Calculated properties

We ran derived from G0W0@HSE06 on CsGa3Te8Cl12 (space group R32) (start: HSE06) and found that its band gap increase from HSE06 to G0W0 is 1.01 eV.